Compound; Space group; Method; Result
La2Mg3Zn3Ge3; P-62m; r2SCAN meta-GGA; "bare plasma frequency ωpl 1.07 eV; r.m.s. Fermi speed 3.29 ×10⁵ m/s; resistivity–mean free path product (ρλ) 163 ×10⁻¹⁶ Ω m²; ωp,min 1.01 eV; maximum plasma energy ħω_p 1.18 eV; product of bulk resistivity and mean free path (ρ0λ) along the optimal axis 140 ×10⁻¹⁶ Ω m²"
LaMnGe3; Cmmm; r2SCAN meta-GGA; "bare plasma frequency ωpl 2.74 eV; r.m.s. Fermi speed 3.87 ×10⁵ m/s; resistivity–mean free path product (ρλ) 27.1 ×10⁻¹⁶ Ω m²; ωp,min 1.18 eV; maximum plasma energy ħω_p 3.42 eV; product of bulk resistivity and mean free path (ρ0λ) along the optimal axis 17.6 ×10⁻¹⁶ Ω m²"
Ba2Cu4GaGe3; P-4m2; r2SCAN meta-GGA; "bare plasma frequency ωpl 4.66 eV; r.m.s. Fermi speed 5.88 ×10⁵ m/s; resistivity–mean free path product (ρλ) 13.8 ×10⁻¹⁶ Ω m²; ωp,min 3.57 eV; maximum plasma energy ħω_p 5.12 eV; product of bulk resistivity and mean free path (ρ0λ) along the optimal axis 11.4 ×10⁻¹⁶ Ω m²"
YCuZn; C2/m; r2SCAN meta-GGA; "bare plasma frequency ωpl 4.17 eV; r.m.s. Fermi speed 4.63 ×10⁵ m/s; resistivity–mean free path product (ρλ) 14.2 ×10⁻¹⁶ Ω m²; ωp,min 3.24 eV; maximum plasma energy ħω_p 4.81 eV; product of bulk resistivity and mean free path (ρ0λ) along the optimal axis 12.0 ×10⁻¹⁶ Ω m²"
LaYZn2Ga2; P-3m1; r2SCAN meta-GGA; "bare plasma frequency ωpl 3.41 eV; r.m.s. Fermi speed 4.57 ×10⁵ m/s; resistivity–mean free path product (ρλ) 22.1 ×10⁻¹⁶ Ω m²; ωp,min 2.27 eV; maximum plasma energy ħω_p 3.86 eV; product of bulk resistivity and mean free path (ρ0λ) along the optimal axis 18.8 ×10⁻¹⁶ Ω m²"
SrCaCuAs2; Cmc21; r2SCAN meta-GGA; "bare plasma frequency ωpl 2.39 eV; r.m.s. Fermi speed 3.03 ×10⁵ m/s; resistivity–mean free path product (ρλ) 27.9 ×10⁻¹⁶ Ω m²; ωp,min 1.63 eV; maximum plasma energy ħω_p 3.13 eV; product of bulk resistivity and mean free path (ρ0λ) along the optimal axis 17.5 ×10⁻¹⁶ Ω m²"
Ba5LaSe6; C2/m; r²SCAN+rVV10; "bare plasma frequency ωpl 2.29 eV; r.m.s. Fermi speed 5.26 ×10⁵ m/s; resistivity–mean free path product (ρλ) 50.8 ×10⁻¹⁶ Ω m²; ωp,min 2.13 eV; maximum plasma energy ħω_p 2.51 eV; product of bulk resistivity and mean free path (ρ0λ) along the optimal axis 42.8 ×10⁻¹⁶ Ω m²"
Rb4K3F8; C2/m; r2SCAN meta-GGA; "bare plasma frequency ωpl 0.46 eV; r.m.s. Fermi speed 0.36 ×10⁵ m/s; resistivity–mean free path product (ρλ) 97.8 ×10⁻¹⁶ Ω m²; ωp,min 0.37 eV; maximum plasma energy ħω_p 0.59 eV; product of bulk resistivity and mean free path (ρ0λ) along the optimal axis 72.8 ×10⁻¹⁶ Ω m²"
Ba3CuIn; C2/m; r2SCAN meta-GGA; "bare plasma frequency ωpl 1.98 eV; r.m.s. Fermi speed 3.08 ×10⁵ m/s; resistivity–mean free path product (ρλ) 44.7 ×10⁻¹⁶ Ω m²; ωp,min 1.29 eV; maximum plasma energy ħω_p 2.72 eV; product of bulk resistivity and mean free path (ρ0λ) along the optimal axis 29.1 ×10⁻¹⁶ Ω m²"
RhAu2Zn4; I4/mmm; r2SCAN meta-GGA; "bare plasma frequency ωpl 7.00 eV; r.m.s. Fermi speed 8.91 ×10⁵ m/s; resistivity–mean free path product (ρλ) 9.37 ×10⁻¹⁶ Ω m²; ωp,min 6.67 eV; maximum plasma energy ħω_p 7.15 eV; product of bulk resistivity and mean free path (ρ0λ) along the optimal axis 9.18 ×10⁻¹⁶ Ω m²"
Sr5Ga5Bi; P-6m2; r2SCAN meta-GGA; "bare plasma frequency ωpl 1.16 eV; r.m.s. Fermi speed 3.34 ×10⁵ m/s; resistivity–mean free path product (ρλ) 129 ×10⁻¹⁶ Ω m²; ωp,min 0.99 eV; maximum plasma energy ħω_p 1.23 eV; product of bulk resistivity and mean free path (ρ0λ) along the optimal axis 117 ×10⁻¹⁶ Ω m²"
Dy3Ni19B10; C2/m; r2SCAN meta-GGA; "bare plasma frequency ωpl 2.05 eV; r.m.s. Fermi speed 1.77 ×10⁵ m/s; resistivity–mean free path product (ρλ) 22.6 ×10⁻¹⁶ Ω m²; ωp,min 1.86 eV; maximum plasma energy ħω_p 2.18 eV; product of bulk resistivity and mean free path (ρ0λ) along the optimal axis 20.2 ×10⁻¹⁶ Ω m²"
Sr4InSi; C2/c; r2SCAN meta-GGA; "bare plasma frequency ωpl 2.05 eV; r.m.s. Fermi speed 4.31 ×10⁵ m/s; resistivity–mean free path product (ρλ) 65.2 ×10⁻¹⁶ Ω m²; ωp,min 0.88 eV; maximum plasma energy ħω_p 3.28 eV; product of bulk resistivity and mean free path (ρ0λ) along the optimal axis 31.8 ×10⁻¹⁶ Ω m²"
LaRuSb2; P4/nmm; r²SCAN+rVV10; "bare plasma frequency ωpl 3.92 eV; r.m.s. Fermi speed 5.96 ×10⁵ m/s; resistivity–mean free path product (ρλ) 21.5 ×10⁻¹⁶ Ω m²; ωp,min 2.20 eV; maximum plasma energy ħω_p 4.54 eV; product of bulk resistivity and mean free path (ρ0λ) along the optimal axis 17.1 ×10⁻¹⁶ Ω m²"
LaCuAs2; P4/nmm; r2SCAN meta-GGA; "bare plasma frequency ωpl 5.09 eV; r.m.s. Fermi speed 10.2 ×10⁵ m/s; resistivity–mean free path product (ρλ) 21.5 ×10⁻¹⁶ Ω m²; ωp,min 0.85 eV; maximum plasma energy ħω_p 6.21 eV; product of bulk resistivity and mean free path (ρ0λ) along the optimal axis 14.5 ×10⁻¹⁶ Ω m²"
MnNiPdAl; I-4m2; r2SCAN meta-GGA; "bare plasma frequency ωpl 6.75 eV; r.m.s. Fermi speed 7.94 ×10⁵ m/s; resistivity–mean free path product (ρλ) 9.30 ×10⁻¹⁶ Ω m²; ωp,min 6.06 eV; maximum plasma energy ħω_p 7.97 eV; product of bulk resistivity and mean free path (ρ0λ) along the optimal axis 6.15 ×10⁻¹⁶ Ω m²"
Au6InO8Cl; Fm-3m; r2SCAN meta-GGA; "bare plasma frequency ωpl 2.01 eV; r.m.s. Fermi speed 2.35 ×10⁵ m/s; resistivity–mean free path product (ρλ) 29.9 ×10⁻¹⁶ Ω m²"
Os2Al3; I4/mmm; r2SCAN meta-GGA; "bare plasma frequency ωpl 4.45 eV; r.m.s. Fermi speed 5.99 ×10⁵ m/s; resistivity–mean free path product (ρλ) 16.0 ×10⁻¹⁶ Ω m²; ωp,min 2.54 eV; maximum plasma energy ħω_p 5.15 eV; product of bulk resistivity and mean free path (ρ0λ) along the optimal axis 12.3 ×10⁻¹⁶ Ω m²"
ordered LaSe0.2S0.8; Immm; r²SCAN+rVV10; "bare plasma frequency ωpl 5.28 eV; r.m.s. Fermi speed 6.83 ×10⁵ m/s; resistivity–mean free path product (ρλ) 12.9 ×10⁻¹⁶ Ω m²; ωp,min 5.11 eV; maximum plasma energy ħω_p 5.53 eV; product of bulk resistivity and mean free path (ρ0λ) along the optimal axis 12.0 ×10⁻¹⁶ Ω m²"
Ca3RhSn; Fmmm; r2SCAN meta-GGA; "bare plasma frequency ωpl 2.74 eV; r.m.s. Fermi speed 4.81 ×10⁵ m/s; resistivity–mean free path product (ρλ) 34.0 ×10⁻¹⁶ Ω m²; ωp,min 2.21 eV; maximum plasma energy ħω_p 3.29 eV; product of bulk resistivity and mean free path (ρ0λ) along the optimal axis 27.2 ×10⁻¹⁶ Ω m²"
Ba4Ga2Al3; C2/m; r2SCAN meta-GGA; "bare plasma frequency ωpl 2.23 eV; r.m.s. Fermi speed 2.87 ×10⁵ m/s; resistivity–mean free path product (ρλ) 30.7 ×10⁻¹⁶ Ω m²; ωp,min 1.88 eV; maximum plasma energy ħω_p 2.57 eV; product of bulk resistivity and mean free path (ρ0λ) along the optimal axis 23.7 ×10⁻¹⁶ Ω m²"
ordered Ba0.75Ca0.25Zn; P4/mmm; r2SCAN meta-GGA; "bare plasma frequency ωpl 4.24 eV; r.m.s. Fermi speed 5.44 ×10⁵ m/s; resistivity–mean free path product (ρλ) 15.6 ×10⁻¹⁶ Ω m²; ωp,min 3.68 eV; maximum plasma energy ħω_p 4.50 eV; product of bulk resistivity and mean free path (ρ0λ) along the optimal axis 13.5 ×10⁻¹⁶ Ω m²"
Na3Sr7Pt2; Cmmm; r2SCAN meta-GGA; "bare plasma frequency ωpl 2.76 eV; r.m.s. Fermi speed 5.17 ×10⁵ m/s; resistivity–mean free path product (ρλ) 34.3 ×10⁻¹⁶ Ω m²; ωp,min 2.33 eV; maximum plasma energy ħω_p 3.07 eV; product of bulk resistivity and mean free path (ρ0λ) along the optimal axis 27.3 ×10⁻¹⁶ Ω m²"
Ca3ZnIn3; C2/m; r2SCAN meta-GGA; "bare plasma frequency ωpl 3.38 eV; r.m.s. Fermi speed 4.80 ×10⁵ m/s; resistivity–mean free path product (ρλ) 22.1 ×10⁻¹⁶ Ω m²; ωp,min 2.14 eV; maximum plasma energy ħω_p 4.87 eV; product of bulk resistivity and mean free path (ρ0λ) along the optimal axis 11.4 ×10⁻¹⁶ Ω m²"